ZnSnBiAs(02-21) surface in R3m, No. 160 by r2SCAN+rVV10 (remark: perhaps lowered by a distortion) → surface formation energy 0.54 J/m²
MgBe2As2 in P-3m1, No. 164 by r2SCAN+rVV10 → calculated band gap 0.83 eV
ErSbO4 in P-1, No. 2 by HSE06 hybrid DFT (remark: 4f levels left out) → calculated smallest direct band-gap energy E_g,dir 4.38 eV
NiTiTeO6 in P42nm, species: O2 by r2SCAN+U → energy required to liberate one O2 molecule 2.82 eV per molecule, weight fraction released as O2 in the first step 4.2 %
CsHg5Cl11(010) surface in C2/m, No. 12 by the study of adsorption in HSE06 (starting from r2SCAN+rVV10's structures) → CO adsorption energy (HSE06) -0.02 eV
TlTaS3 in Pnma, No. 62 by r2SCAN+rVV10 → density 6.95 g/cm3, ΔE vs. competing phases -37 meV/atom, energy of cohesion 4.91 eV/atom
SrAl2SiO3N2 in P212121, No. 19 by r2SCAN meta-GGA → density 3.63 g/cm3, ΔE vs. competing phases 3 meV/atom, energy of cohesion 6.08 eV/atom [expt.: density 3.701 g/cm³ (orthorhombic, calculated from lattice parameters)]
Rh5InAl4 in P4/mmm by r2SCAN meta-GGA → density 8.82 g/cm3, ΔE vs. competing phases 4 meV/atom, energy of cohesion 5.43 eV/atom, DOS at E_F 0.26 per eV per atom
TbNi3Cu2(11-22) surface in P6/mmm, No. 191, spin polarisation off by r2SCAN meta-GGA → surface formation energy 2.02 J/m²
Bi3InSe6 in R3m by HSE06 hybrid DFT → calculated smallest direct band-gap energy E_g,dir 0.97 eV
C6H6O8N4F4 in P21/c, No. 14 by r2SCAN+rVV10 → magnetic moment per atom 0.00 Bohr magnetons per atom
Ag2CdO4 in I41/amd, No. 141 by HSE06 with spin-orbit coupling where it matters, over all directions → effective mass of electrons 1.18 m₀